First-principles data

1. oxygen on a monolayer of Re on Os on Re(0001) at -1% strain: BEEF-vdW (VASP, free layers: 2, k points: 12, layers: 6, spin orbit: False) O chemisorption energy at 1/4 ML -3.40 eV, perpendicular O vibrational frequency at 1/4 ML 533 cm^-1
2. F2(H3SiO)Si-OCF (CO elimination): CCSD(T) at the basis limit barrier 0.540 eV, ΔE -2.490 eV
3. B in a void of the film (site 2, with 3 Ti, 2 Ge and 4 Si as neighbours) at a contact of amorphous Ti0.50(Si,Ge)0.50 on Si0.5Ge0.5, sample 16: DFT (r2SCAN) volume increase due to the dopant -1.06 Å3, residual energy E_res after removing the dopant 0.0011 eV, absolute residual volume change after dopant removal 0.37 Å3
4. P_Si at the a-Ti0.50(Si,Ge)0.50/Si0.5Ge0.5 interface (sample 3, plane 2, site 1, coordinated by 4 Si): r2SCAN (our DFT code, on VASP's structure, k points: 4) energy of segregation from the bulk -0.98 eV, electron barrier height shift -0.188 eV